With GGA-PBEsol, we obtain for Na3Li3TePo2 (space group Imm2) a static dielectric constant of 9.2. With r²SCAN, we obtain for ordered Mg0.2Zn0.8S0.4Se0.6 (space group No. 160) a static dielectric constant of 8.6. Calculations on AcCuOTe (space group No. 129) (+2% biaxial strain in the (001) plane, other dimensions held) with GGA-PBEsol (remark: doubtful) yield a static dielectric constant of 20.3. Calculations on Na2RaSiS4 (space group No. 121) with GGA-PBEsol yield a static dielectric constant of 9.7.